Simulation summary

With r²SCAN, we obtain for V5Se2S2 (C2/m) a shear modulus μ of 48.8 GPa, an elastic modulus (E) of 115 GPa, a ν of 0.17, a D_calc of 5.22 g/cc, a bulk modulus −V(∂P/∂V) of 58.1 GPa and an elastic anisotropy index Aᵁ of 0.49.